Computed values

MS2 gives cadmium metaarsenate (P-31m) (remark: doubtful: it includes the strain energy of another functional's geometry) a formation enthalpy of -1.41 eV atom⁻¹.